At the DFT-r2SCAN level, Cu3Ag2Au4 (space group C2/m) shows a volume of 15.6 Å³ per atom. According to DFT-r2SCAN, C4H10Cl2S2Zn (space group P21/c, #14) has a r2SCAN gap without the coupling of 5.15 eV. According to r2SCAN+rVV10, NbNaTe2 (space group P63/mmc, #194) has an energy above hull of 4 meV/atom, a cohesive energy of 3.99 eV/atom, a density of 6.15 g/cm³ and a formation energy with spin-orbit coupling of -0.758 eV/atom. According to DFT-r2SCAN, PtNiZrMg (space group F-43m, #216) has an interband ε2 (0.5 eV) of 175, an interband ε2 (0.75 eV) of 80, an interband ε2 (1 eV) of 28, an interband ε2 (1.25 eV) of 14, an interband ε2 (1.5 eV) of 11 and an interband ε2 (2 eV) of 10.